r²SCAN gives H interstitial in 1:1:1 (In:Ga:Sn) amorphous In-Ga-Sn oxide (in charge state -1, bonded as H–O(In)2(Ga) with O–In 2.20, 2.23 Å and O–Ga 2.30 Å, next O 1.88 Å from H) (remark: a learned potential made the glass; this method's wavenumbers just missed their lab check) a harmonic O-H stretch wavenumber of 3532 cm-1, a O-H bond length of 0.974 Å and a Bader charge of H of 0.59 e.
r2SCAN+rVV10 predicts that the reaction B(CH3)3(g) → B(CH3)2* + CH3* (dissociative adsorption) at two neighbouring top atoms (bare C and bare C) on otherwise H-covered diamond(111) (0.88 nm² cell) (remark: this method missed its lab check on barriers; a spin crossing wasn't calculated) has an activation barrier (from the adsorbed state) of 0.43 eV, a reverse barrier of 2.27 eV and an overall barrier (largest rise from any state to a later one) of 0.43 eV.
r2SCAN ΔSCF on r2SCAN+rVV10 geometries gives a surface Zn atom (bonded to 3 O, and to N of the adsorbate; level with the adsorbate-free surface's top heavy atom; one of 2 alike) beside the adsorbed product of the step Zr(NMe2)4 → Zr(NMe2)3* + NMe2* on bare wurtzite ZnO(10-10) (coverage 0.75 per nm²) (remark: its lab check passed, but had no case like this; its calibration, in a metal, may not carry over; the product may have lower forms) a core-level Zn 2p3/2 binding energy (from the vacuum level of the adsorbate-free surface, calibrated to one measured line) of 1026.64 eV.
GGA-PBEsol gives Ru randomly substituted for Ti in TiN (Fm-3m, no. 225) (c = 2.9/100 per lattice site, or 6% relative to Ti sites only) a typical distance from Ru to the nearest Ru of 4.53 Å, a typical distance from Ru to the nearest Ti of 2.86 Å, a typical distance from Ru to the nearest N of 2.12 Å, a typical distance from Ti to the nearest Ti of 2.93 Å, a typical distance from Ti to the nearest N of 2.09 Å and a typical distance from N to the nearest N of 2.95 Å.
HSE06 on r2SCAN geometries predicts that the recoil ejection of H2O from the surface of hydroxylated monoclinic HfO2(-111), with 2.3 terminal OH and 2.3 bridging OH per nm², then modified (added HF: 6.1 per nm²) (kick along the outward normal to the group H2O as a whole, which has no covalent bonds to the surface and whose O is outermost, 1.31 nm² cell at 0 K) (remark: not checked against measurements) has a frozen-atom removal energy (to take neutral H2O far away with every atom frozen) of 0.83 eV.
PBE0-D3(BJ)//ωB97X-D3(BJ) gives the gas-phase dissociation Mn(OH)(acac) → Mn(OH) + acac (acac: acetylacetonato) (remark: not checked against measurements) a bond dissociation energy at 0 K of 4.34 eV.
PBE0-D3(BJ)/SMD//B3LYP-D4 gives Si-O bond breaking by HF(aq) in SiO₂ modeled as a Si(OH)₂F-OSi(OH)₃ cluster (plus 6 explicit H2O, etchant conc. 1 M, proceeding associatively) (remark: this method missed its lab check) a Gibbs energy of the reactant complex relative to the separated reactants (25 °C) of -0.3 kJ/mol, a Gibbs energy of the first transition state relative to the separated reactants (Si-F forms, 25 °C) of 30.5 kJ/mol, a Gibbs energy of the first intermediate relative to the separated reactants (adduct, 25 °C) of 8.8 kJ/mol, a Gibbs energy of the second transition state relative to the separated reactants (H transfer, 25 °C) of 31.2 kJ/mol, a Gibbs energy of the second intermediate relative to the separated reactants (adduct, 25 °C) of 32.4 kJ/mol and a Gibbs energy of the third transition state relative to the separated reactants (Si-O breaks, 25 °C) of 35.0 kJ/mol.
rev-vdW-DF2 predicts that the splitting of Si₃H₈* into SiH₃SiH₂* and SiH₃* on the silicon-terminated (10-12) face of NbSi₂ already carrying 6.5 adsorbed bromine atoms per square nanometer (supercell area of 1.53 nm²) (remark: this method missed its lab check on clean surfaces' barriers; the surface itself rearranges; the layer rearranges into a higher form than its reference, and a lower one may exist; only an estimate, as no saddle converged; it binds differently on the clean surface; the clean surface's value is doubtful) has an energy of the transition state less that on the clean surface, both relative to the gas of 3.23 eV.